Computed values

HSEsol predicts that Mn4FeGa intermetallic (#12) has a calculated band gap of 0.0 eV.
LDA (VWN) predicts that Zn4SO3 (P-43m) has a calculated band gap of 0.3 eV.
AM05 gives atokite (Pd3Sn) (biaxially strained by +1.2% in the (001) plane) a calculated band gap of 0.0 eV.
hybrid DFT (HSE06) gives Al3Ga2N4P (#44) a calculated band gap of 0.7 eV.
GW (G0W0 from r2SCAN) predicts that YVO4 (I41/amd) has a calculated band gap of 5.1 eV. As measured, it has a band gap of 3.8 eV.
hybrid DFT (HSE06) predicts that palladium gold nitride (PdAu3N) (#221) has a calculated band gap of 0.0 eV.
DFT-PBEsol predicts that tantalum oxide (Ta6O) (#12) (biaxially strained by +1.2% in the (001) plane) has a calculated band gap of 0.0 eV.
HSE12+SOC gives barium scandium copper germanide (BaScCu2Ge2) (#164) (with the lattice vectors of BaYCu2Ge2) a calculated band gap of 0.0 eV.
hybrid DFT (HSE06) predicts that cesium calcium sulfide (Cs2CaS2) (#72) (with the lattice vectors of Cs2CaSe2) has a calculated band gap of 3.1 eV.
r2SCAN+rVV10 gives iron germanide (Fe3Ge) (#225) (biaxially strained by +3% in the (110) plane) a calculated band gap of 0.0 eV.
hybrid DFT (HSE06) gives Ni2CuSn intermetallic (#139) (biaxially strained by +1% in the (001) plane) (remark: doubtful: it relaxed to a cell whose proportions differ from the given one's by over 8%) a calculated band gap of 0.0 eV.
HISS predicts that HfIr2 intermetallic (#65) has a calculated band gap of 0.0 eV.